alpha-Al2O3 (R-3c), F on O's site next to Hf on Al's site, charge +1, spin 1/2, about C1 symmetry, nucleus: O with 4 Al at 1.88 to 2.04 Å, 3.03 Å from the atom with the most spin
functional: HSE
l = 1 component of the spin population in the atom's PAW sphere: 0.011 electrons

ferroelectric orthorhombic HfO2, complex of a Ti substitutional on Hf and interstitial H, charge +2, spin 1/2, about C1 symmetry, nucleus: O with 3 Hf at 2.06 to 2.17 Å, 2.77 Å from the atom with the most spin
functional: HSE
remark: the electron may be partly the host's own
l = 1 component of the spin population in the atom's PAW sphere: 0.021 electrons